DFT results

LAK on r2SCAN geometries predicts that a Zn atom (bonded to 5 O; 2.64 Å from the defect) at interstitial H (charge +1; as a hydroxyl; nearest metals Ga at 2.3 Å, Zn at 2.4 Å, Zn at 2.6 Å, In at 2.8 Å and In at 2.8 Å) in non-crystalline InGaZnO4 (remark: such values missed their lab check; a learned potential made the glass; includes a lasting rearrangement of the glass) has a quadrupole coupling C_Q of ⁶⁷Zn of 16.2 MHz.